{"compound": "CuAu-ordered Ga0.5Al0.5N", "method": "PBEsol", "energy relative to the R3m order [meV/atom]": -2.808}